Calculated properties

Within DFT (r2SCAN), LaPdGa (P-6m2) is found to have a lattice parameter a of 4.471 Å and a unit-cell parameter c of 3.987 Å.
Within hybrid DFT (HSE06), N$_\text{O}$ (site 1 of 2) in Ca$_{2}$Na$_{3}$O$_{6}$Ta (Fddd) (on 1 of 12 sublattice sites) is found to have a lattice parameter a of 6.636 Å, a b-axis length of 9.476 Å, a unit-cell parameter c of 19.70 Å, an average distance from the dopant site to its nearest neighbor of 2.089 Å and a volume change per atom of 1.057 %.
Cd$_{3}$Pb$_{4}$SeTe$_{6}$ (P$\bar{1}$) was studied in DFT (r2SCAN), where its lattice parameter a equals 4.465 Å, its b-axis length equals 7.698 Å and its unit-cell parameter c equals 13.28 Å.
AgCuCdGeSe4 (C2) was studied in DFT (PBEsol), where its lattice parameter a equals 8.274 Å, its b-axis length equals 11.29 Å, its unit-cell parameter c equals 5.852 Å, its theoretical density equals 5.777 g cm⁻³, its average nearest-neighbour interatomic distance equals 2.443 Å and its average bond length from Ge to its 4 closest atoms equals 2.411 Å.
N$_{2}$Y$_{3}$ (R$\bar{3}$m) was studied in DFT (r2SCAN), where its lattice parameter a equals 3.488 Å, its unit-cell parameter c equals 26.37 Å, its theoretical density equals 5.286 g cm⁻³, its average nearest-neighbour interatomic distance equals 2.398 Å and its shortest interatomic distance equals 2.376 Å.
Ag$_\text{Ni}$ in CuNiP$_{2}$Sr (I$\bar{4}$m2) (on 1 of 5 sublattice sites) was studied in DFT (r2SCAN), where its lattice parameter a equals 4.092 Å, its unit-cell parameter c equals 9.719 Å, its mean dopant–neighbour distance over the 4 closest atoms equals 2.559 Å and its volume change per atom equals 2.837 %.
Within DFT (r2SCAN), V2GaC MAX phase is found to have a lattice parameter a of 2.917 Å and a unit-cell parameter c of 12.78 Å. In the lab, it shows a = 2.93, c = 12.84 Å (MAX phase).
Ta$_\text{Zr}$ (site 1 of 2) in S$_{8}$SnZr$_{4}$ (R$\bar{3}$m) (on 1 of 8 sublattice sites) was studied in DFT (r2SCAN), where its lattice parameter a equals 7.215 Å, its unit-cell parameter c equals 20.51 Å, its mean dopant–neighbour distance over the 6 closest atoms equals 2.517 Å and its volume change per atom equals -2.000 %.
Within DFT (r2SCAN), Bi$_\text{Ge}$ (5-fold site) in BaGe$_{3}$Pt (I4mm) (on 1 of 15 sublattice sites) is found to have a lattice parameter a of 4.647 Å, a unit-cell parameter c of 10.31 Å, a mean dopant–neighbour distance over the 5 closest atoms of 2.900 Å and a volume change per atom of 2.767 %.
Within DFT (r2SCAN), Ti substituting for Al in Mg2AgAlTe4 (I-42m) (1 in 5) is found to have a lattice parameter a of 6.428 Å, a unit-cell parameter c of 12.56 Å, a mean dopant–neighbour distance over the 4 closest atoms of 2.699 Å and a volume change per atom of 0.561 %.
Within DFT (r2SCAN), P$_\text{O}$ (2-fold site) in In$_{2}$O$_{7}$Ti$_{2}$ (C2/m) (on 1 of 21 sublattice sites) is found to have a lattice parameter a of 6.719 Å, a b-axis length of 9.062 Å, a unit-cell parameter c of 5.253 Å, a mean dopant–neighbour distance over the 2 closest atoms of 2.419 Å and a volume change per atom of 3.029 %.
NbTaW$_{3}$ (Fmm2) was studied in DFT (r2SCAN), where its lattice parameter a equals 3.206 Å, its b-axis length equals 4.558 Å, its unit-cell parameter c equals 22.70 Å, its theoretical density equals 16.53 g cm⁻³, its average nearest-neighbour interatomic distance equals 2.754 Å and its average bond length from Nb to its 8 closest atoms equals 2.794 Å.